| compound | space group | case | theory | result |
|---|---|---|---|---|
| IrCo6 | R-3 | (10-11) slab, thickness t = 4.2 Å | PBEsol | density of states within about 0.2 eV of the Fermi level 1.393 states/eV per atom; spin polarisation near the Fermi level -49.18 %; largest spin moment on one atom 1.934 μB |
| InGaPSb | R3m | (11-20) surface, 6.3 Å film | PBEsol | ionization energy 4.89 eV |